Simulation summary

With MACE-MPA-0 (machine-learned potential), we obtain for a neutral vacant yttrium site in Y2CuGeBi [P6_3/mmc] (supercell size: 30 atoms, reference: pure elements) an E_form of 3.2 eV.
Calculations on a neutral vacant hydrogen site (site 1 of 2) in ZnP2O4H4 [Pmma] (supercell size: 44 atoms, reference: pure elements) with rVV10 yield an E_form of 1.5 eV.
With DFT (r2SCAN), we obtain for a neutral vacant silicon site (next to 1 Ge and 3 Si) in ordered Sn0.6Ge0.1Si0.3 [P1] (supercell size: 30 atoms, reference: pure elements) (remark: doubtful: a label or description may not fit the structure that was computed) an E_form of 1.6 eV.
With hybrid DFT (HSE06), we obtain for neutral aluminum on the titanium site in Al5Ni2TaTi2 [P4/mbm] (supercell size: 40 atoms, reference: pure elements) (remark: doubtful: it includes the strain energy of another functional's geometry) an E_form of 0.5 eV.
With r2SCAN+D3(BJ)-ATM, we obtain for a neutral S interstitial in Zn7S5SeTe [R3m] (42-atom cell, from the pure elements) (remark: doubtful: it includes the strain energy of another functional's geometry) an E_form of 1.1 eV.
Calculations on a neutral Sc vacancy (next to 3 As, 1 Sb and 2 Te) in Sc6Sb2As3Te [C2/m] (36-atom cell, from the pure elements) with DFT (PBEsol) yield an E_form of 3.3 eV.
With optPBE-vdW, we obtain for neutral rhodium on the tantalum site (next to 2 Rh and 12 Ta) in RhTa5 [Cmmm] (Ta-rich environment, 36 atoms per supercell) (remark: doubtful: it includes the strain energy of another functional's geometry) an E_form of 0.6 eV.
Calculations on a neutral vacant gallium site (site 3 of 3) in Ga6Cu6Zr [C2/m] (supercell size: 26 atoms, reference: pure elements) with DFT (r2SCAN) yield an E_form of 1.6 eV.
Calculations on neutral selenium on the tellurium site (site 2 of 3) in ordered WSe0.5Te1.5 [P-6m2] (supercell size: 48 atoms, reference: pure elements) with rev-vdW-DF2 (remark: doubtful: it includes the strain energy of another functional's geometry) yield an E_form of -0.9 eV.
With MACE-MPA-0 (machine-learned potential), we obtain for a neutral vacant niobium site (8-fold site) in hexagonal Nb5Ge3 (Ge-rich environment, 32 atoms per supercell) an E_form of 0.5 eV.
With DFT (r2SCAN), we obtain for a neutral C interstitial in Ta2Mo3CrC6 [P3m1] (48-atom cell, from the pure elements) an E_form of 0.1 eV.
Calculations on neutral silver on the indium site (site 3 of 5) in SnIn5Ag3 [Cm] (supercell size: 27 atoms, reference: pure elements) with DFT-LDA (remark: doubtful: it includes the strain energy of another functional's geometry) yield an E_form of 0.3 eV.
Calculations on a neutral Pt interstitial in TiPt3Si6 [P3m1] (30-atom cell, from the pure elements) with DFT (r2SCAN) yield an E_form of -0.5 eV.
With hybrid DFT (HSE06), we obtain for a neutral vacant tantalum site in ordered Ta0.5Nb1.5CN [P-6m2] (supercell size: 32 atoms, reference: pure elements) (remark: doubtful: it includes the strain energy of another functional's geometry) an E_form of 4.8 eV.
Calculations on neutral interstitial silver in Cu3Ag4 [R3m] (Ag-rich environment, 28 atoms per supercell) with DFT-LDA (remark: doubtful: it includes the strain energy of another functional's geometry) yield an E_form of 1.1 eV.
With r2SCAN+D3(BJ), we obtain for neutral phosphorus on the arsenic site (next to 4 In) in Ga3In3P4As2 [Pmm2] (supercell size: 24 atoms, reference: pure elements) an E_form of -0.1 eV.
Calculations on a neutral vacant aluminum site (site 4 of 4) in Al4GaB3N8 [Cm] (supercell size: 32 atoms, reference: pure elements) with DFT (PBEsol) (remark: doubtful) yield an E_form of 8.5 eV.
Calculations on neutral interstitial gallium in GaCr3Zn2Se8 [R-3m] (supercell size: 28 atoms, reference: pure elements) with r2SCAN+rVV10 (remark: not the ground state) yield an E_form of 2.1 eV.
With SevenNet-l3i5+D3(BJ) (machine-learned potential), we obtain for a neutral vacant selenium site (site 2 of 2) in ordered ZnS0.625Se0.375 [Pmm2] (supercell size: 32 atoms, reference: pure elements) an E_form of 3.6 eV.
Calculations on neutral interstitial yttrium in Cu6YO8Cl [Fm-3m] (supercell size: 32 atoms, reference: pure elements) with hybrid DFT (HSE06) (remark: doubtful: it includes the strain energy of another functional's geometry) yield an E_form of -5.5 eV.
Calculations on neutral interstitial sulfur in BSF [Amm2] (supercell size: 24 atoms, reference: pure elements) with DFT-LDA (remark: doubtful: it includes the strain energy of another functional's geometry) yield an E_form of 0.5 eV.
Calculations on a neutral Te vacancy (site 2 of 7) in Zn8SeTe7 [P3m1] (48-atom cell, from the pure elements) with DFT-LDA (remark: doubtful: it includes the strain energy of another functional's geometry) yield an E_form of 3.4 eV.
Calculations on a neutral O interstitial in K3BiO4 [P-1] (32-atom cell, from the pure elements) with hybrid DFT (HSE06) yield an E_form of 0.7 eV.
Calculations on a neutral interstitial hydrogen atom in Al7CoTa2Ti2 [Imm2] (supercell size: 24 atoms, reference: pure elements) with PET-OMat-S (machine-learned potential) yield an E_form of 0.0 eV.